DFT results

KBiTi<sub>2</sub>O<sub>6</sub> in P4/mmm by mBJ → theoretical band gap 2.86 eV [experiment: K0.5Bi0.5TiO3 (alloy, P4mm): optical gap = 3.01 eV (ceramic, direct-gap Tauc plot, UV-visible Tauc plot)]
B3 AlP, +1% (001) biaxial strain by GW (G₀W₀@PBE) → theoretical band gap 2.19 eV [experiment: unstrained AlP (zincblende, F-43m): band gap = 2.45 eV (298 K, indirect)]
ordered Cd<sub>0.125</sub>Zn<sub>0.875</sub>Te in R3m, +2% equibiaxial strain in (0001), other strain components zero by PBE+D4 → theoretical band gap 0.79 eV
ordered PbZr<sub>0.5</sub>Ti<sub>0.5</sub>O<sub>3</sub> in P4/mmm by HSE06 → theoretical band gap 3.35 eV
GeTiO4 in F-43m by r2SCAN0 → theoretical band gap 7.33 eV
ordered Ge<sub>0.5</sub>Si<sub>0.5</sub>O<sub>2</sub> in P2<sub>1</sub>, +1% (001) biaxial strain by HSE06@PBE → theoretical band gap 6.25 eV
W<sub>2</sub>MoSe<sub>6</sub>, ultrathin sheet by SCAN → theoretical band gap 1.71 eV
HfO6RuSn2 in Fm-3m by SCAN → theoretical band gap 0.00 eV
Hg<sub>6</sub>S<sub>3</sub>Te<sub>2</sub>Se in P31m, lattice parameters set to Cd<sub>6</sub>S<sub>3</sub>Te<sub>2</sub>Se values by HSEsol → theoretical band gap 0.00 eV
HfSiC<sub>2</sub> in P3m1, +1.5% (0001) biaxial strain by WC → theoretical band gap 0.73 eV
Na2FBr in P4/mmm by PBEsol → theoretical band gap 4.50 eV
MoCo<sub>2</sub>B<sub>4</sub> in Immm by PBE → theoretical band gap 0.00 eV